Calculated properties

| Formula | Symmetry | Method | Result |
|---|---|---|---|
| Sr3PdAu3 | C2/m | r²SCAN | states at Fermi level with spin-orbit coupling 0.40 per eV per atom |
| Y2Au4Zn3 | Cmce | r²SCAN | states at Fermi level with spin-orbit coupling 0.46 per eV per atom |
| Ba2NiPt4Ge3 | P-4m2 | r²SCAN | states at Fermi level with spin-orbit coupling 0.55 per eV per atom |
| InAuScY | F-43m, cubic | r²SCAN | states at Fermi level with spin-orbit coupling 0.56 per eV per atom |
| AuRhSr4 | P4/mmm, tetragonal | r²SCAN | states at Fermi level with spin-orbit coupling 0.17 per eV per atom |
| Ga2Pt5Fe | Cmmm, orthorhombic | r²SCAN | states at Fermi level with spin-orbit coupling 0.30 per eV per atom |
| Zr4Hf2Sc5 | C2/m, monoclinic | r²SCAN | states at Fermi level with spin-orbit coupling 1.23 per eV per atom; cohesive energy with spin-orbit coupling 4.89 eV/atom |
| TlEr | Pm-3m, cubic | r²SCAN | states at Fermi level with spin-orbit coupling 0.72 per eV per atom |
| SnNb6Ta | Pm-3, cubic | r²SCAN | states at Fermi level with spin-orbit coupling 0.83 per eV per atom |
| Au2Ag3Mg4 | C2/m, monoclinic | r²SCAN | states at Fermi level with spin-orbit coupling 0.28 per eV per atom |
| RuNp3Li3S8 | R-3m, rhombohedral | r²SCAN | states at Fermi level with spin-orbit coupling 0.33 per eV per atom |
| Au6ZnGe | I4/mmm | r²SCAN | states at Fermi level with spin-orbit coupling 0.31 per eV per atom |
| Ba2BiSb | Amm2 | r2SCAN+rVV10 | states at Fermi level with spin-orbit coupling 0.31 per eV per atom |
| Bi2La2TeSe | P4mm, tetragonal | r2SCAN+rVV10 | states at Fermi level with spin-orbit coupling 0.11 per eV per atom |
| Al3IrSr | Imma, orthorhombic | r²SCAN | states at Fermi level with spin-orbit coupling 0.27 per eV per atom |
| Au3O4 | P2_1/c, monoclinic | r²SCAN | states at Fermi level with spin-orbit coupling 0.38 per eV per atom |
| AlHf4N2 | Cmcm, orthorhombic | r²SCAN | states at Fermi level with spin-orbit coupling 0.33 per eV per atom; cohesive energy with spin-orbit coupling 6.55 eV/atom |
| La14Ru3Pt6 | P3m1 | r²SCAN | states at Fermi level with spin-orbit coupling 0.88 per eV per atom; cohesive energy with spin-orbit coupling 5.26 eV/atom |
| La2PdAu3Si4 | P-4m2 | r²SCAN | states at Fermi level with spin-orbit coupling 0.41 per eV per atom |
| Cu6HfY | Pmm2, orthorhombic | r²SCAN | states at Fermi level with spin-orbit coupling 0.51 per eV per atom; cohesive energy with spin-orbit coupling 4.32 eV/atom |
| Au2Ni7La3 | R-3m, rhombohedral | r²SCAN | states at Fermi level with spin-orbit coupling 0.61 per eV per atom |
| SnAlPd4Y2 | P-3m1, trigonal | r²SCAN | states at Fermi level with spin-orbit coupling 0.57 per eV per atom |
| W2VTa | F-43m, cubic | r²SCAN | states at Fermi level with spin-orbit coupling 0.89 per eV per atom; cohesive energy with spin-orbit coupling 6.90 eV/atom |
| TaW2Mo5 | I4/mmm | r²SCAN | states at Fermi level with spin-orbit coupling 0.46 per eV per atom |